[LDA] HfZrTiS₆ (P3m1): calculated largest energy gap near the Fermi level = 0.303 eV, calculated HOMO-LUMO energy gap ΔEHL = 0.303 eV
[rev-vdW-DF2] CoSn, (10-10) film, about 10 Å thick, with Si for the outermost Sn: total magnetic moment per atom = 0.13 μB per atom